Simulation summary

a single Ag adatom on monolayer WS2 under 3% of biaxial tension; r2SCAN+rVV10; d_min(adatom–S) at the lowest-energy adsorption site 2.77 Å; adsorption height at the most stable site, measured from the clean surface's topmost atom 2.05 Å; net Bader charge at the lowest-energy adsorption site 0.22 e; absolute Hirshfeld spin moment of the adatom at its most stable site 0.50 Bohr magnetons